Within DFT (r2SCAN), O on N's site next to Zn on Al's site in wurtzite AlN (space group P63mc) (charge 0) (remark: such values missed their lab check, which had only other elements) is found to have a ΔE_B(Al 2p) relative to the perfect crystal (initial state, mean of 3 atoms 2.4 Å from the defect centre) of 0.52 eV, a ΔE_B(Al 2p) relative to the perfect crystal (initial state, mean of 2 atoms 3.3 Å from the defect centre) of -0.18 eV, a ΔE_B(Al 2p) relative to the perfect crystal (initial state, mean of 2 atoms 3.7 Å from the defect centre) of -0.16 eV and a ΔE_B(Al 2p) relative to the perfect crystal (initial state, mean of 2 atoms 3.9 Å from the defect centre) of -0.18 eV.